Calculated properties

r2SCAN+rVV10 gives Ba2BiNbO6 [Amm2] a heat of formation of -2.66 eV/atom.
DFT-r2SCAN gives InLiO [P4/mmm] (+1.5% biaxial strain in the (001) plane) a DOS near E_F (about ±0.2 eV) of 0.132 states/eV per atom, an E(ε) − E(0) of 2.947 meV atom⁻¹ and an average of the two in-plane principal stresses (tension taken as positive) of 2.247 GPa.
B3LYP gives tetragonal GeS2 [I-42d] a theoretical minimum vertical band gap of 3.986 eV.
DFT-r2SCAN predicts that Ni3PdRu4Si4 [Pm] (uniaxially strained by +1% along [010]) has a unit-cell edge length a of 5.216 Å, a unit-cell parameter b of 3.970 Å, a c of 7.222 Å, a ρ of 8.904 g/cm^3, an average nearest-neighbor distance of 2.363 Å and a shortest bond length from Ru to its first coordination sphere of 2.319 Å.
DFT (LDA) predicts that CGe2Si [P3m1] (pressure: 1.5 GPa) has a theoretical electronic band gap of 0.00 eV.
DFT-r2SCAN gives Ga5Al3Se8 [P3m1] a theoretical electronic band gap of 1.29 eV.
DFT-PBEsol predicts that MgTa3 [Pm-3n] has a minimum optical phonon frequency ω_min at the Γ point (imaginary modes negative) of 27.60 1/cm.
In experiments on CSi (3C, F-43m), the smallest direct gap is 6.0 eV (298 K). PW91 gives CSi [P3m1] a theoretical minimum vertical band gap of 2.895 eV.
DFT (LDA) predicts that a two-dimensional crystal of SSeSn (ε_biax = +3% in plane) has an E_vac − E_VBM of 6.55 eV.
DFT-PBEsol predicts that As2Ga4NP [Amm2] (Imm2-ordered, unlike-pair fraction 50%) (remark: doubtful) has a DOS near E_F (about ±0.4 eV) of 0.112 states/eV per atom.
DFT-PBEsol predicts that TiTaAl6 [Cmmm] (-1% biaxial strain in the (001) plane) has a cell volume per atom of 15.3 Å^3/atom.
DFT-PBE gives C6Ta4VW [P3m1] a heat of formation of -0.47 eV/atom.
GFN1-xTB (tight binding) predicts that Ge5SiC2 [R3m] (-1% biaxial strain in the (0001) plane) has a cell volume per atom of 17.9 Å^3/atom.
PBE0@PBE predicts that a sheet of BiSb3S6 (remark: doubtful) has an E_vac − E_VBM of 6.26 eV.
DFT-PBEsol gives C2SiTa [P63mc] a DOS near E_F (about ±0.2 eV) of 0.341 states/eV per atom.
DFT-r2SCAN gives AlP3Sc2 [P-6m2] (pressure: 5 GPa) a unit-cell edge length a of 3.621 Å, a c of 9.251 Å, a ρ of 3.316 g/cm^3 and an average nearest-neighbor distance of 2.584 Å.